First-principles data

[ωB97M-V//r2SCAN+rVV10] non-crystalline HfO₂ with 6.7 surface OH groups per square nanometer, reaction Hf(NMe2)4 → HfC8H24N4(H)* (in which the surface's O-H bond parts, with what it took from the surface in brackets; Hf(NMe2)4 = tetrakis(dimethylamido)hafnium) at a full inhibitor layer of hexamethyldisilazane (bound by SiMe3(NHSiMe3) + H* → SiC3H9* + SiC3H11N; 2.5 per nm²), less one molecule per cell,, 1.19 nm² cell (remark: not checked against measurements; a product has no bond to the surface, and might desorb; one patch of a glass that a learned potential made): final-state energy with products adsorbed, relative to reactants at infinite separation = -1.17 eV
[r2SCAN] cubic W (space group Im3̄m, #229), jump of one solute Pt atom into a neighboring W vacancy, 2.74 Å jump with fractional vector 0.5, 0.5, 0.5 (remark: not checked against measurements): forward hop barrier = 1.02 eV
[DD-PBE0 on HSE06 geometries] 4H-SiC (space group P6₃mc, #186), nitrogen–fluorine defect pair (N_C–F_C), 4H polytype, charge -1, spin 1/2, on the hexagonal site of C and the quasi-cubic site of C, about C1 symmetry, nucleus: N with 3 Si at 1.73 to 1.80 Å, part of the defect, 3.96 Å from the atom with the most spin: isotropic part of the nitrogen-14 hyperfine tensor = 0.00 MHz, nitrogen-14 anisotropic hyperfine parameter (A∥ − a)/2 = 0.10 MHz, ¹⁴N nuclear quadrupole coupling constant = -3.07 MHz, Voronoi spin population of the atom = 0.001 electrons
[ωB97M-V/SMD//B3LYP-D4] the fourth transition state in the aqueous cleavage of the Si-O bond of Si(OSi(OH)3)2F-OSi(OH)3 (a cluster model of SiO2) by water, 3 further explicit waters, in pure water, associative path; at this point: Si-O breaks: WBI(Si–O_leaving) = 0.22, intrinsic atomic orbital (IAO) charge on the Si center = 1.97 e, charge of the departing O atom in the intrinsic atomic orbital basis = -0.87 e
[binary-encounter-Bethe (BEB) theory on Hartree-Fock orbitals with an ωB97M-V threshold] gaseous SiF2Br, name: bromodifluorosilyl radical (remark: not checked against measurements): rate coefficient for ionization by electron impact (Maxwell–Boltzmann distribution, k_BT_e = 2 eV) = 1.5e-16 m³/s, rate coefficient for ionization by electron impact (Maxwell–Boltzmann distribution, k_BT_e = 3 eV) = 1.3e-15 m³/s, rate coefficient for ionization by electron impact (Maxwell–Boltzmann distribution, k_BT_e = 5 eV) = 9.1e-15 m³/s, rate coefficient for ionization by electron impact (Maxwell–Boltzmann distribution, k_BT_e = 10 eV) = 5e-14 m³/s
[RPBE//rev-vdW-DF2] *CH₂CHCH + *O → *CH₂CHC + *OH on Ir(111) (remark: not checked against measurements): Δ_rE for separately adsorbed species = 0.03 eV
[scalar-relativistic PBE0] isolated neutral Au–Tl atom pair, lowest electronic state found, relative to the separate atoms (remark: not checked against measurements; lacks spin-orbit coupling, which matters here): E_int at R = 1.2 Å = 163.7 eV, E_int at R = 1.3 Å = 107.4 eV, E_int at R = 1.4 Å = 70.68 eV, E_int at R = 1.5 Å = 45.75 eV, E_int at R = 1.6 Å = 28.96 eV, E_int at R = 1.8 Å = 10.27 eV
[r2SCAN+rVV10] a shorted capacitor of tetragonal (P4mm) BaTiO3 (001) between LaO-ended LaNiO3(001) electrodes, 17 cation planes thick, ending in TiO2, cubic perovskite LaNiO3 strained to fit the film, abrupt single-domain model, at the interface that the polarization points toward (remark: not checked against measurements): areal density of contacts between titanium in the film and oxygen in the electrode = 6.4 per nm², minimum distance between Ti in the film and O in the electrode = 1.83 Å, mean interfacial bond length between film Ti and electrode O = 1.83 Å, areal density of contacts between oxygen in the film and lanthanum in the electrode = 25.4 per nm², minimum distance between O in the film and La in the electrode = 2.87 Å, mean interfacial bond length between film O and electrode La = 2.87 Å
[r2SCAN+rVV10] P21/c-ZrO₂, clamped to the polar phase's (101) plane at +1% biaxial strain, in its own lowest orientation (remark: not checked against measurements): pseudocubic short-axis length = 5.048 Å, intermediate pseudo-cubic cell parameter = 5.111 Å, longest pseudocubic lattice constant = 5.326 Å
[HSE06] H interstitial near the amorphous Al₂O₃/amorphous InGa₃Zn₂O₈ interface, 1.4 Å into the amorphous InGa3Zn2O8 from interface 2, bonded to 1 O at charge +1, bonded to 2 Ga at charge -1 (remark: one site in one model): integrated spin density in charge state +1 = 0.00 μ_B, d(H–O), shortest bond of the H atom, q = +1 = 0.972 Å, IAO charge of the H atom, charge state +1 = 0.39 e
[TASK on r2SCAN geometries] hexagonal SiC (4H, P6₃mc) containing 7.6×10²⁰ As atoms/cm³ in place of 1.56% of the Si atoms, periodic array of neutral dopants, site beside 4 C (quasi-cubic), at the undoped r2SCAN lattice, site symmetry 3m, no spin-orbit coupling (remark: not checked against measurements; another form is close in energy, and other methods may prefer it): number of conduction electrons per impurity atom = 1
[r2SCAN] C substituting for Si at the coincidence interface of tetragonal WSi2(110) with Si-terminated 3C-SiC(111), one solute atom per 0.71 nm², matched at 4:9 surface cells, rotated by 0.2°, SiC strained by -1.7% and -2.5% (remark: this method missed its lab check; an idealized interface, with no sites tried inside the SiC; a lower, rearranged form isn't counted; may not be fully relaxed; includes a transfer of charge that parted faces wouldn't have): Rice-Wang change in work of separation per solute atom, solute on the SiC fracture surface (negative if embrittling) = 0.05 eV, ΔW_sep/A, solute on the SiC fracture surface = 0.01 J/m2
[RPBE] cubic Rh (space group Fm3̄m, #225), nitrogen interstitial (Nᵢ) (remark: not checked against measurements): formation energy relative to the most stable N site = 0.00 eV
[scalar-relativistic PBE0] isolated neutral Te–Xe atom pair, lowest electronic state found, classical scattering by the repulsive part of the potential, by centre-of-mass energy (remark: not checked against measurements): transport cross-section σ_tr at E = 100 eV = 6.33 Å², transport cross-section σ_tr at E = 300 eV = 3.93 Å², transport cross-section σ_tr at E = 1000 eV = 2.18 Å², transport cross-section σ_tr at E = 3000 eV = 1.15 Å²
[CCSD(T)//ωB97X-D3(BJ)] gaseous RuMe(CO)2, name: dicarbonyl(methyl)ruthenium (remark: not checked against measurements): VIE = 8.74 eV, first adiabatic ionization energy = 7.12 eV, vertical electron affinity = 1.92 eV, adiabatic electron affinity E_ea = 2.22 eV, first VDE of the corresponding monoanion = 2.43 eV
[binary-encounter-Bethe (BEB) theory on Hartree-Fock orbitals with an ωB97M-V threshold] gaseous NiCl2(AsH3), name: (arsine)dichloronickel (remark: not checked against measurements; its ionization threshold is unsure; Hartree-Fock's electronic state may differ from DFT's): total electron impact ionisation cross-section at 70 eV = 13.6 Å², total electron impact ionisation cross-section at 100 eV = 13.1 Å², total electron impact ionisation cross-section at 200 eV = 10.4 Å², total electron impact ionisation cross-section at 500 eV = 6.21 Å², total electron impact ionisation cross-section at 1000 eV = 3.82 Å²
[r2SCAN-D4//ωB97X-D3(BJ)] e + PH₂(SH) → H + PH(SH)+ + 2e (dissociative ionization, gas phase) (remark: not checked against measurements): E_th (thermochemical, 0 K) = 11.32 eV
[HSE06 (partly with r2SCAN force constants) + T-matrix and Boltzmann transport] GaP, molybdenum atom occupying a gallium lattice site (Mo_Ga), charge -1, no free-carrier scattering, 1e20 defects/cm³ (remark: the same calculation in r2SCAN missed its lab check on dopants that give free carriers; the defect's scattering is probably a little low; from a small supercell, whose images affect the defect strongly): phonon thermal conductivity at 200 K = 128 W/m·K, phonon thermal conductivity at 400 K = 63.0 W/m·K, phonon thermal conductivity at 600 K = 40.7 W/m·K
[r2SCAN+rVV10] 4H-SiC(0001̄) with hydrogen surface termination, neutral As atom on Si's site, 0.98 nm² cell (remark: a state is metallic, and so sensitive to the k-mesh; a structure isn't fully relaxed): mean length of the As atom's bonds to the host (in the second atomic layer) = 1.92 Å
[HSE06 on r2SCAN geometries] low-density a-InGaZnO₄ model with ρ = 5.53 g·cm⁻³, O atom (neighbours In at 2.07 Å (which has 4 O), In at 2.13 Å (5 O), In at 2.13 Å (5 O); 2.58 Å from the defect) at an O vacancy holding one H (charge 0; as H on metal; the missing O was bonded to 3 In and 1 Ga; nearest metals In at 1.9 Å, Zn at 2.1 Å, In at 2.3 Å, Ga at 3.0 Å and Ga at 3.5 Å) (remark: a learned potential made the glass; this form is never the stable one in HSE06): s-like net spin within the atom's PAW radius = 0.012 electrons, p-projected spin density integrated over the atomic PAW sphere = 0.051 electrons
[RPBE//r2SCAN+rVV10] HF/wz-ZnO(101̄0) adsorption system (3.0 molecules nm⁻², initially bare surface), removal of one surface atom as ZnF2(g), 1.34 nm² cell (remark: not checked against measurements; an upper bound): energy of removal at the most favourable site found, using surface ligands where any are needed = 2.16 eV
[r2SCAN+rVV10] tetragonal (P42/nmc) ZrO2 with Fe on 18.8% of the cation sites and compensating vacancies on 4.69% of the O sites, stress-free, one quasi-random Zr26Fe6O61 cell (remark: the tetragonal cell is distorted, and is tetragonal only on average; an electronic state is unsure): average QTAIM atomic charge of Fe = 1.85 e, average QTAIM atomic charge of Zr = 2.68 e, average QTAIM atomic charge of O = -1.33 e
[r2SCAN + T-matrix and Boltzmann transport] cubic BAs (space group F-43m), interstitial C, charge +1, 1 unpaired electron, no free-carrier scattering, 1e20 defects/cm³ (remark: this method missed its lab check on dopants that give free carriers; leaves out scattering by the defect's spin or reorientation): avg. phonon-defect relaxation rate 1/τ_def (f = 1.5 THz) = 0.70 ns⁻¹, avg. phonon-defect relaxation rate 1/τ_def (f = 2 THz) = 2.9 ns⁻¹, avg. phonon-defect relaxation rate 1/τ_def (f = 3 THz) = 36 ns⁻¹, avg. phonon-defect relaxation rate 1/τ_def (f = 4 THz) = 93 ns⁻¹, avg. phonon-defect relaxation rate 1/τ_def (f = 6 THz) = 45 ns⁻¹, avg. phonon-defect relaxation rate 1/τ_def (f = 8 THz) = 32 ns⁻¹
[RPBE ΔSCF on r2SCAN+rVV10 geometries] bare CoSi2(111), ending in a Si-Co-Si trilayer, Si atom (in Cl2Si; bonded to 2 Cl, and to Co of the surface) of reacted SiCl4 (split into Cl2Si (on Co) and 2 × Cl (on Co and Si)), coverage 0.91 per nm² (remark: its lab check passed, but had no case like this; other products may be lower): Si 2p3/2 binding energy (referenced to the Fermi level, calibrated to one measured line) = 101.09 eV, E_B(Si 2p3/2) − E_B(substrate Si 2p3/2) = 1.59 eV
[r2SCAN-D4//ωB97X-D3(BJ)] gas-phase dissociative ionization e⁻ + TiCl(OMe) → Ti(OMe)⁺ + Cl + 2 e⁻ (remark: not checked against measurements): E_th (thermochemical, 0 K) = 11.34 eV
[r2SCAN+rVV10] amorphous Si3N4 with 4.3 NH2 and 4.3 NH per nm², etch step (*N)3Si(NH2) + H2O(g) → (*N)3Si(OH) + NH3(g) (H2O replacing NH2), at the Si that starts bonded to N at 1.73, N at 1.73, N at 1.79 and N at 1.79 Å, whose 1.73 Å bond breaks, 1.16 nm² cell (remark: its edge-sharing tetrahedra may be unusually reactive; one patch of a glass that a learned potential made; one site of one small amorphous model; the surface is metastable, as it has a lower form): slab HOMO energy vs. vacuum after reaction, with any gas-phase product removed = -4.66 eV, slab LUMO energy vs. vacuum after reaction, with any gas-phase product removed = -0.86 eV, dipole moment change Δμ_z per cell (z pointing out of the surface, after minus before the step, any volatile product removed) = -0.08 e Å
[r2SCAN-D4//ωB97X-D3(BJ)] gas-phase ion-pair formation e⁻ + InHMe2 → InHMe⁺ + CH3⁻ + e⁻ (remark: not checked against measurements): E_th (thermochemical, 0 K) = 8.89 eV
[transition-state theory on rev-vdW-DF2//r2SCAN+rVV10] Cu(111) (clean surface), reaction Ru(EtCp)2 → Ru(EtCp)* + EtCp* (Ru(EtCp)2 = bis(ethylcyclopentadienyl)ruthenium) at a full inhibitor layer of acetic acid (bound by AcOH → C2H3O2* + ½ H2; 6.7 per nm²), less one molecule per cell,, 1.48 nm² cell, gas at 10 Pa (remark: not checked against measurements; a product has no bond to the surface, and might desorb; an unconfirmed saddle; the inhibitors move aside, over an unknown barrier; the product can fall back, so it assumes a further step that takes 1 s; with estimated vibrations): log10(net TOF / s⁻¹) at 150 °C, without competing reactions = -37.2, log10(net TOF / s⁻¹) at 250 °C, without competing reactions = -31.6, log10(net TOF / s⁻¹) at 350 °C, without competing reactions = -28.6
[RPBE//rev-vdW-DF2] reaction P2* → 2 P* on Si-terminated MnP-type RhSi(011) (axes b < a < c): activation barrier relative to the adsorbed reactant = 0.29 eV
[RPBE] surface V_Si on TiSi(001) (FeB prototype, Si/Ti termination), ideal cut, lowest-energy termination (remark: not checked against measurements; uses lower magnetic states in which it wasn't relaxed; this ideal face wouldn't be stable in equilibrium): ΔE_f^eff vs. stoichiometric bulk at 300 °C = 1.35 eV
[HSE06 on r2SCAN geometries] O-site-doped ZnO (P63mc, [H]/([H]+[O]) = 6.25%, N_H = 2.6×10²¹ cm⁻³), periodic array of neutral dopants, at the undoped r2SCAN lattice, site symmetry 3m, no spin-orbit coupling (remark: not checked against measurements; another form is close in energy, and other methods may prefer it): height of the Fermi level above the conduction band bottom for rigid-band doping of the pure crystal to the same free-electron density = 1.760 eV, density of states at E_F with the host bands unperturbed and E_F shifted to give the same electron concentration = 3.1e+21 per eV per cm³
[PBE0-D3(BJ) on r2SCAN+rVV10 geometries] amorphous Nb2O5, one H2 molecule, at one cell's lowest site, centred 2.62 Å from the nearest atom of the undisturbed glass, closest contact H to O 2.45 Å (remark: not checked against measurements; a learned potential made the glass): ΔE_sol (free gas → dissolved state, negative if exothermic) = -0.21 eV